Calculated properties

compound & system & functional & remark & result \\
\hline
V_O with added S near the a-Al$_{2}$O$_{3}$/a-InGa$_{3}$Zn$_{2}$O$_{8}$ interface & 0.7 Å into the a-Al$_{2}$O$_{3}$ from interface 1 & DFT (r2SCAN) & one site in one model; one charge is only metastable; the defect moves or rebonds away from this site; includes a wider rearrangement of the stack; an unsure charge correction; its depth differs with its charge; the same calculation in HSE06 missed its lab check & thermodynamic charge-state transition energy (+4/+3) measured from the valence band top of amorphous InGa$_{3}$Zn$_{2}$O$_{8}$ 0.17 eV \\
V_O with added N near the a-HfO$_{2}$/a-InGa$_{3}$Zn$_{2}$O$_{8}$ interface & 1.4 Å into the a-InGa$_{3}$Zn$_{2}$O$_{8}$ from interface 1 & DFT (r2SCAN) & one site in one model; a metastable level in HSE06; the glass itself may hold the carrier; the same calculation in HSE06 missed its lab check & thermodynamic charge-state transition energy (0/-1) measured from the valence band top of amorphous InGa$_{3}$Zn$_{2}$O$_{8}$ 1.18 eV \\